Ir (Fm-3m), cleavage through a sheet of W on Ir sites in the (111) plane, 3.91 W per nm² or 1 per 4 primitive cells of the plane, neutral cell, cut between atomic planes 2.22 Å apart by DFT-r2SCAN (remark: not checked against measurements) → relaxed cleavage energy (sum over both faces) 5.32 J/m^2
cubic Cu (Fm-3m, cubic), cleavage fracture on a (100) plane decorated with Ag_Cu substitutional defects, 3.92 Ag per nm² or 1 per 4 primitive cells of the plane, neutral cell, cut between atomic planes 1.79 Å apart by r2SCAN+rVV10 on r2SCAN geometries (remark: not checked against measurements) → relaxed cleavage energy (sum over both faces) 3.65 J/m^2